Calculated properties

La2Y2Co (space group C2/m) by r²SCAN → enthalpy of formation 0.03 eV per atom
Zr3AgN (space group Pm-3m) by r²SCAN → enthalpy of formation -0.83 eV per atom
K2CaHgCl6 (space group R3) by r2SCAN+rVV10 → enthalpy of formation -2.00 eV per atom
Ra2NpPuO6 (space group Fm-3m) by r²SCAN → enthalpy of formation -3.32 eV per atom